Calculations on As substituting for Te in Ra2TeF2 (I4/mmm) (1 in 5) with r2SCAN+D3(BJ)-ATM yield a net spin magnetization integrated over the cell of 1 Bohr magnetons and a maximum local spin moment of 0.674 Bohr magnetons.

With r2SCAN, we obtain for a neutral O vacancy (site 2 of 3) in Sr2CoReO6 (P21/c) (40-atom cell) (remark: not the ground state; doubtful) an average outward movement of the atoms coordinating the defect site of -0.040 angstrom and a maximum displacement of a host atom from its unrelaxed position of 0.471 angstrom.

Calculations on the point defect As_Te in tetragonal AuKTe2 (P4/mbm) (1 out of 16) with PBEsol yield a net spin magnetization integrated over the cell of 1 Bohr magnetons and a maximum local spin moment of 0.262 Bohr magnetons.

Calculations on trigonal BaMg2O8P2(10-11) surface (P-3) (12.0 Å thick) with PBEsol yield an IP of 6.32 eV.

Calculations on the point defect Bi_Pb in tetragonal Cl6CrCs2Pb (I4/m) (1 out of 4) with HSE06 (remark: doubtful: it includes the strain energy of another functional's geometry) yield a substitutional energy of 1.94 eV.

Calculations on rhombohedral GeNiSr2 (R3m) with HSE06 yield a density of states N(E) averaged over approximately EF ± 0.4 eV of 0.628 states/eV per atom.

With PBEsol, we obtain for the point defect Mn_Co (site 1 of 3) in monoclinic AgCo4Ir3 (P2/m) (1 out of 16) a substitutional energy of -0.19 eV.

With OFR2, we obtain for a neutral Y vacancy (site 3 of 3) in Y5HfN6 (C2/m) (36-atom cell) a density of states N(E) averaged over approximately EF ± 0.4 eV of 0.048 states/eV per atom.

Calculations on the point defect V_W^0 in trigonal Mo4Ta3W2 (P-3m1) (36 atoms per supercell) with optB88-vdW yield a density of states N(E) averaged over approximately EF ± 0.4 eV of 0.658 states/eV per atom.

Calculations on a freestanding sheet of monoclinic Br2ClIn (C2) (number of layers: 1) with HSE06+D3 yield an avg. NN distance rNN of 2.613 angstrom, an out-of-plane distance between the outermost atoms of 3.166 angstrom, a cell length a of 6.639 angstrom and a unit-cell parameter b of 11.67 angstrom.

Calculations on a freestanding sheet of MoS4V with PBEsol yield a density of states N(E) averaged over approximately EF ± 0.4 eV of 0.540 states/eV per atom.

Calculations on Al3B3N3Sb2P (P31m) with vdW-DF3-opt2 yield a ΔH_mix relative to AlBNP (P3m1) and AlBNSb (P3m1) of -2.629 meV per atom.

Calculations on monoclinic HgSe3Zn2(010) surface (Cc) (12.3 Å thick) with HSE06 yield an electron affinity χ of 4.19 eV.

With N12-SX, we obtain for monoclinic AgCaLaSe3(001) surface (P21/m) (17.9 Å thick) an IP of 5.26 eV.

Calculations on the point defect Mn_Ti (14-fold site) in hexagonal CoGa2Ti6 (P-62m) (x_Mn = 8.33%) with r2SCAN yield a density of states N(E) averaged over approximately EF ± 0.4 eV of 0.929 states/eV per atom, a spin polarisation near the Fermi level of 5.31 % and a maximum local spin moment of 3.634 Bohr magnetons.

Calculations on the (100) surface of HfTiSi4 (Pmma) (9.0 Å film) with PBEsol yield a workfunction of 4.46 eV.

With optB86b-vdW, we obtain for Ni substituting for Ti in B2 TiRu (Pm-3m) (1 in 16) a density of states N(E) averaged over approximately EF ± 0.4 eV of 0.456 states/eV per atom, a spin polarisation near the Fermi level of -8.83 %, a net spin magnetization integrated over the cell of 1.401 Bohr magnetons and a maximum local spin moment of 0.612 Bohr magnetons.

With PET-MAD-S 1.6 (machine-learned potential), we obtain for the point defect Nb_Sc (next to 7 Ga) in orthorhombic Ga3PdSc4 (Pmm2) (1 out of 16) a substitutional energy of 0.90 eV.

With r2SCAN+SOC, we obtain for Si substituting for In in HfPdAgIn (F-43m) (1 in 8) a substitutional energy of 0.58 eV.

Calculations on tetragonal Ca5Mg4Sr (P4/mmm) with PBEsol yield a formation energy of -0.06 eV per atom.

With r2SCAN, we obtain for rhombohedral Mo4NbRu2Ti(11-20) surface (R-3m) (8.8 Å thick) an avg. NN distance rNN of 2.609 angstrom, a distance between the top and bottom atomic planes of the slab of 6.717 angstrom and a smallest interatomic separation of 2.559 angstrom.

With r2SCAN, we obtain for monoclinic Ga2Po3TeZn (Cm) a V/N of 32.7 Å3/atom.

Calculations on a neutral Al-on-Au antisite in Y3Au2Al (P4/mmm) (24-atom cell) with r2SCAN+SOC yield a density of states N(E) averaged over approximately EF ± 0.4 eV of 0.527 states/eV per atom.

Calculations on the point defect I_Pb^0 (site 2 of 2) in orthorhombic I5InPb2 (Fmmm) (32 atoms per supercell) with HSE06 (remark: doubtful) yield a theoretical largest energy gap near the Fermi level of 1.196 eV.